Computed values

| crystal | symmetry | system | theory | remark | result |
|---|---|---|---|---|---|
| tantalum mononitride | P-6m2 | He at a vacancy trap on the Ta sublattice, helium with 6 N and 8 Ta in its coordination shell | PBEsol on rescaled r2SCAN geometries | not checked against measurements | binding energy Eb between the vacancy and the He interstitial (zero-point vibrations omitted, positive if binding is favourable) 3.92 eV; He–vacancy binding energy (relative to interstitial He, positive for attraction, with r2SCAN ZPE correction) 3.99 eV |
| Cu | Fm-3m | He trapped at a vacancy, He next to 12 Cu | r2SCAN meta-GGA | not checked against measurements | binding energy Eb between the vacancy and the He interstitial (zero-point vibrations omitted, positive if binding is favourable) 2.59 eV; interstitial He–vacancy binding energy including zero-point energy (positive = attractive) 2.60 eV |
| titanium disilicide | Fddd | He at a vacancy trap on the Si sublattice, He in 1-fold Ti coordination | PBEsol on rescaled r2SCAN geometries | not checked against measurements | binding energy Eb between the vacancy and the He interstitial (zero-point vibrations omitted, positive if binding is favourable) 2.61 eV; He–vacancy binding energy (relative to interstitial He, positive for attraction, with r2SCAN ZPE correction) 2.63 eV |
| titanium mononitride | Fm-3m | He at a vacancy trap on the N sublattice, helium with 3 Ti and 3 N in its coordination shell | r2SCAN meta-GGA | not checked against measurements | binding energy Eb between the vacancy and the He interstitial (zero-point vibrations omitted, positive if binding is favourable) 1.56 eV; interstitial He–vacancy binding energy including zero-point energy (positive = attractive) 1.61 eV |
| nickel monosilicide | Pnma | He at a vacancy trap on the Ni sublattice, helium with 6 Si and 4 Ni in its coordination shell | r2SCAN+rVV10 on rescaled r2SCAN geometries | not checked against measurements | binding energy Eb between the vacancy and the He interstitial (zero-point vibrations omitted, positive if binding is favourable) 1.76 eV; He–vacancy binding energy (relative to interstitial He, positive for attraction, with r2SCAN ZPE correction) 1.79 eV |